DFT results

polar Pca2₁ phase of ZrO$_{2}$ with 6.25 cat.% Sn, (001)-oriented film at 0% epitaxial strain, biaxial, one Zr$_{30}$Sn$_{2}$O$_{64}$ special quasirandom structure, uniform switching through the t-phase
functional: DFT-LDA
remark: the same calculation in r2SCAN+rVV10 missed its lab check; real films switch at far lower fields
E$_{c}$ (intrinsic, max. path slope, forward): 9.5 MV/cm
intrinsic coercive field for backward switching, from the steepest slope of the energy path: 10.4 MV/cm

luzonite AlGa$_{3}$As$_{4}$, Si in an interstitial position (Si$_{i}$), ordered alloy
functional: DD-RSH-CAM
d$_{NN}$(Si–Ga) at q = +2: 2.64 Å
d$_{NN}$(Si–Ga) at q = 0: 2.28 Å
d$_{NN}$(Si–Ga) at q = -2: 2.32 Å

gas-phase dissociation W(CO)4(NMe3) → W(CO)3(NMe3) + CO
functional: r2SCAN-D4//ωB97X-D3(BJ)
remark: not checked against measurements
BDE at 0 K: 2.01 eV

β-Si$_{3}$N$_{4}$(0001) surface with 6.0 NH$_{2}$ groups and 6.0 NH groups per nm², etch step (*N)2(*NH)Si(CH3) + HCl(g) → (*N)2(*NH)SiCl + CH4(g) (HCl replacing CH3), 1.50 nm² slab model
functional: HSE06-D3(BJ)//r2SCAN+rVV10
remark: r2SCAN+rVV10 missed its lab check on barriers; a higher saddle may lie on the way; a proton is already shared or passed in the adsorbed state; the saddle may be that of another motion
forward barrier from the adsorbed state: 2.08 eV
max(E$_{later}$ − E$_{earlier}$) over all pairs of states on the reaction pathway, desorption included: 2.08 eV

Co(CO)$_{3}$(NO)* → Co(CO)$_{2}$(NO)* + CO* on the Co/Si-terminated CoSi(100) surface with 20.5 preadsorbed Co atoms/nm², lateral cell area: 1.17 nm²
functional: r2SCAN+rVV10//rev-vdW-DF2
remark: the same calculation in rev-vdW-DF2 missed its lab check on clean surfaces' barriers; the energy of spin polarization is rev-vdW-DF2's; the slab's lower magnetic state isn't used; the top lies below the separated reactants or products
apparent activation energy relative to the gas-phase reactant: -4.80 eV

Pca2_1 Hf$_{0.5}$Zr$_{0.5}$O$_{2}$ (001) slab in vacuum (8 cation layers), polar along c, Hf and Zr ordered in alternate layers, positive face with 2 adsorbed H$_{2}$O minus 1 H⁺, negative face with 2 adsorbed H$_{2}$O plus 1 H⁺, all per 26 Å²
functional: PBEsol on r2SCAN+rVV10 geometries
remark: not checked against measurements; rough, as the bare film leaves this phase
ΔE per cell for H$_{2}$O uptake by the bare film (ΔE < 0 is favorable): -5.563 eV

a-Ta$_{2}$O$_{5}$ with OH coverage of 4.7 nm⁻², N atom (in C4H12HfN2; bonded to 2 C and Hf; one of 2 alike) of the adsorbed product of the step O-H* + O-Hf(NMe2)3* → (O)2Hf(NMe2)2* + HNMe2 (earlier: Hf(NMe2)4 binds at O-H and loses NMe2 as HNMe2), adsorption density 0.79 nm⁻²
functional: PBEsol ΔSCF on r2SCAN+rVV10 geometries
remark: its lab check passed, but had no case like this; one small patch, and a learned potential made the glass; the surface is metastable, as it has a lower form; the product may have lower forms
N 1s core ionization energy (relative to the vacuum level of the surface with no adsorbate, calibrated using one experimental peak): 402.74 eV

Ta$_{2}$C (P$\bar{3}$m1), Sb impurity, element-rich limits at μ$_{i}$ = μ$_{i}$(pure element) or where a vacancy formation energy reaches zero, other compounds neglected
functional: PBEsol on r2SCAN geometries
remark: not checked against measurements
equilibrium E$_{a}$ for interstitial diffusion from the ground-state site, Ta-rich: 7.52 eV
equilibrium E$_{a}$ for interstitial diffusion from the ground-state site, C-rich: 8.52 eV

amorphous ZrSiO4, reaction Zr-O + NH3 → Zr-NH2 + H-O of one molecule with one Zr-O bond, at one 1.93 Å bond picked for a low transition state and for a low product, with the attacked Zr bonded to 7 O, and the leaving O to 2 Zr at an angle of 116° to the bond
functional: r2SCAN+rVV10
remark: a learned potential made the glass; other bonds change too
ZPE correction to the energy of the reactant complex (relative to the isolated molecule and pristine glass): 0.15 eV

bare (010) β-Ga$_{2}$O$_{3}$, surface O atom (bonded to Ga, and to C of the adsorbate; 0.1 Å below the adsorbate-free surface's top heavy atom) beside reacted hexafluorobutadiene (split into F (on Ga) and C4F5 (on Ga and O)), adsorption density 0.73 nm⁻²
functional: HSE06 ΔSCF on r2SCAN+rVV10 geometries
remark: its lab check passed, but had no case like this; the surface is metastable, as it has a lower form; other products may be lower
O 1s core ionization energy (relative to the vacuum level of the surface with no adsorbate, calibrated using one experimental peak): 538.66 eV
O 1s binding energy shift relative to the substrate peak: 2.37 eV

ordered inverse spinel SnZn$_{2}$O$_{4}$ (P4$_{1}$22), Ni-on-Sn substitution (Ni$_{Sn}$)
functional: r2SCAN with HSE06 band edges
remark: less sure for a partly filled d or f shell; a lower state may be missing; the carriers may be the host's own; a charge may not be stable; the host's gap may be too narrow; this method missed its lab check
(0/2+) charge transition level above the VBM: 0.38 eV
(0/2+) charge transition level below the CBM: 2.89 eV

Si2CN4 (Aea2), Be on Si's site
functional: DD-RSH-CAM
(0/+) charge transition level above the VBM: 1.43 eV
(0/+) charge transition level below the CBM: 6.03 eV
(-/0) charge transition level above the VBM: 1.99 eV
(-/0) charge transition level below the CBM: 5.47 eV
(2-/-) charge transition level above the VBM: 2.73 eV
(2-/-) charge transition level below the CBM: 4.73 eV

Cl_O defect in a-Ga-Zn-O (Ga/Zn = 1/1), O site, d(Ga–O) = 1.84, 1.89 Å and d(Zn–O) = 1.91 Å in the defect-free cell
functional: HSE06 (relaxed in HSE06)
remark: a learned potential made the glass; not checked against measurements; one site in one model; one of its charges may have a lower form; includes a lasting rearrangement of the glass
(-/+) charge transition level below the CBM: 0.08 eV

monoclinic HfO$_{2}$ (P2$_{1}$/c), Y-Lu pair (Y$_{Hf}$–Lu$_{Hf}$), most stable configuration of each charge state
functional: r2SCAN meta-GGA
remark: not checked against measurements
relaxation volume ΔV$_{rel}$ of the 0 charge state: 12.2 Å3
strain derivative of the formation energy in charge state 0 under tensile biaxial strain in the (001) plane: -263 meV/%
formation energy change per unit tensile strain under [100] uniaxial stress, defect charge 0: -122 meV/%

AlGa$_{7}$As$_{8}$ (F$\bar{4}$3m), Re-on-Ga substitution (Re$_{Ga}$), ordered alloy, Wyckoff position 4a, coordinated by 4 As at an average distance of 2.46 Å
functional: HSE06 hybrid DFT
most positive stable charge state: 1 e
lower limit of the stable charge states: 0.00 e

Si-doped layered hexagonal Zn$_{0.67}$Mg$_{0.33}$O with charge-compensating cation vacancies (Si on 2.08%, vacancies on 2.08% of cation sites), layers held flat, fully relaxed Zn$_{30}$Mg$_{16}$SiO$_{48}$ supercell, one special quasi-random structure
functional: DFT-LDA
remark: not checked against measurements
relative energy with respect to the wurtzite phase: 35.9 meV per formula unit

N at the coincidence interface of Cu(111) with N-terminated wurtzite AlN(000-1), A = 0.72 nm² per solute, coincidence lattice of 13:9 surface meshes, azimuthal rotation 13.9°, AlN strained by -2.2% and -2.2%
functional: RPBE
remark: not checked against measurements; an idealized interface, with no sites tried inside the AlN; the cell's two interfaces act on each other across the thin layer
E$_{seg}$,min (from a bulk Cu interstitial site, negative if bound): -0.50 eV

α-GaN, F-F pair (F$_{N}$–F$_{N}$), charge +1, spin 1/2, about C1 symmetry, nucleus: F with 2 Ga at 1.88 to 2.11 Å, part of the defect, 2.91 Å from the atom with the most spin
functional: HSE06 hybrid DFT
remark: this charge is never the stable one
Voronoi atomic spin population ρ: 0.030 electrons
atomic s spin population ρ$_{s}$ (PAW sphere): 0.001 electrons
net p-electron spin within the atom's projector augmented-wave sphere: 0.010 electrons

Y located at the Σ5 (001) twist grain boundary of bcc Mo, one segregated atom for every 0.99 nm² of boundary
functional: DFT (PBEsol)
remark: only its sign in r2SCAN was checked against measurements
solute-induced change in the work of separation per solute atom in the Rice-Wang model, lowest-energy site on either fracture surface (negative = embrittling): -2.38 eV

2D PbGeSSe sheet with the SnS prototype structure, Ge and S on the upper face and Pb and Se on the lower face, coherent switching, fixed cell
functional: r2SCAN+rVV10
remark: not checked against measurements
switching barrier E$_{b}$: 338.92 meV per 4-atom cell

Zn/Ti co-substituted Al$_{0.67}$Sc$_{0.33}$N in the layered hexagonal phase, kept flat, with cation-site fractions of 2.08% and 2.08%, respectively, fully relaxed Al$_{30}$Sc$_{16}$TiZnN$_{48}$ supercell, one special quasi-random structure
functional: r2SCAN+rVV10
remark: the same calculation in HSE06 missed its lab check
calculated E$_{g}$ (counting any defect levels): 1.85 eV

4H-SiC (P6$_{3}$mc), Fe-on-Si substitution (Fe$_{Si}$), hexagonal Si position in the 4H lattice, charge q = +2, 2 unpaired e⁻
functional: r2SCAN + T-matrix
remark: not checked against measurements; the defect's scattering is probably a little low; a charged defect's resonance can depend on the cell's size; leaves out scattering by the defect's spin or reorientation
lowest phonon resonance frequency (sharp or broad resonance) in the scattering phase shifts: 7.1 THz

a-SiO$_{2}$/a-InGaZnO$_{4}$ stack (model 2), Si atom (bonded to 1 H at 1.53 Å and 3 O at 1.58 to 1.60 Å; bonded to the added H; 3.4 Å into the amorphous SiO2 from the interface) at an O vacancy with added 2 H (charge +2; 1.1 Å into the amorphous SiO2 from the interface) in a stack
functional: HSE06 ΔSCF
remark: atoms' shifts narrowly missed their lab check; one small model of the interface; the frozen core made Si's shifts 12% too large in test molecules
Si 2p core-level shift (CLS) referenced to the same atom in the defect-free cell: 1.72 eV

an O vacancy near the interface of GeO2 on Ge(001) (model 2), 1.5 Å into the Ge from interface 1, total charge 0, reaction: Ge-Ge + H2O → Ge-OH + H-Ge
functional: HSE06 hybrid DFT
remark: one path at one site in one model; the products have a lower arrangement; not checked against measurements
E$_{FS}$ − E(site⁰) − E(H$_{2}$O, gas): 1.28 eV